DFT results

Compound; Symmetry; Case; Theory; Electron affinity χ [eV]
hafnium(IV) nitride(11-20) surface; R-3m; 8.5 Å film; TASK; 0.81
KLi2Sb; -; (010)-oriented film, about 14 Å thick (on the ordered crystal's own axes), with In for the outermost Li; PBEsol; 3.45